Formula & Space group & Case & Method & Remark & Formation energy ΔEf with the Fermi level at the center of the bandgap [eV] \\
\hline
ordered Hg₀.₂₅Cd₀.₇₅Cl₂ & R3̄m & La replacing Hg (LaHg), in equilibrium with the host's decomposition products & r²SCAN+rVV10 with HSE06 band edges & - & 0.88 \\
GaAl₂As₃ & Cc & interstitial As (Asᵢ), Δμ at the growth limit of lowest defect ΔHf & r²SCAN with HSE06 band edges & further charges may be stable & 3.70 \\
strontium thiocyanate & C2/c & F replacing S (FS), in equilibrium with the host's decomposition products & r²SCAN with HSE06 band edges & - & 1.69 \\
Ca6GaN5 & P63/mcm & Si on Ga's site, in the growth that favours it most & r²SCAN with HSE06 band edges & - & -0.45 \\
Sr₂ScGaS₅ & Cmc2₁ & Li replacing Sr (LiSr), Wyck. 4a, frac. coords. 0 0.12 0, most defect-favoring growth limit & r²SCAN with HSE06 band edges & further charges may be stable & 0.62 \\
InGaAs2 & I-42d & Mg on Ga's site, in the growth that favours it most & r²SCAN+rVV10 with HSE06 band edges & - & 0.50 \\
AgInS2 & R-3m & Ag vacancy, in the growth that favours it most & r²SCAN with HSE06 band edges & - & 0.26 \\
ZnSiAsP & I212121 & Si vacancy, in the growth that favours it most & r²SCAN with HSE06 band edges & further charges may be stable & 2.21 \\